Simulation summary

Task: estimate the PBEsol result for a SrCaAuAl(010) slab (Amm2, #38) (8.7 Å film).
Answer: calculated bandgap 0.00 eV

Task: estimate the vdW-DF-C09 result for Ru2IrCo4 (R3m).
Answer: calculated bandgap 0.00 eV

Task: estimate the HSE06 result for a LaNiAgSi2(100) slab (P4/nmm, #129) (8.3 Å film).
Answer: calculated bandgap 0.00 eV

Q: What does optB86b-vdW give for Nb2Rh2AsP (P21/m, #11)?
A: The calculated bandgap is 0.00 eV.

Task: estimate the HSE06 result for a Ti6Ru5Ir(001) slab (Immm, #71) (12.9 Å film).
Answer: calculated bandgap 0.00 eV

Task: estimate the HSE06@PBE result for an Y2HfO5(001) slab (Cmcm, #63) (5.4 Å film).
Answer: calculated bandgap 3.93 eV

Q: What does r2SCAN+rVV10 give for a Ta4MoCr(110) slab (P4/mmm, #123) (8.9 Å film)?
A: The calculated bandgap is 0.00 eV.

Task: estimate the HSEsol result for a SrScCuTe3(010) slab (P21/m, #11) (8.4 Å film).
Answer: calculated bandgap 2.04 eV

Q: What does LDA give for an Ag2V3S6Te(10-10) slab (P-62m, #189) (4.7 Å film)?
A: The calculated bandgap is 0.00 eV.

Task: estimate the HSE06 result for Sr3MgIn2 (P2/m).
Answer: calculated bandgap 0.00 eV

Task: estimate the r2SCAN result for an IrPd3(100) slab (I4/mmm, #139) (5.8 Å film).
Answer: calculated bandgap 0.00 eV

Task: estimate the HSE06 result for the (001) surface of PtGeTe (P213) (15.6 Å film).
Answer: calculated bandgap 0.23 eV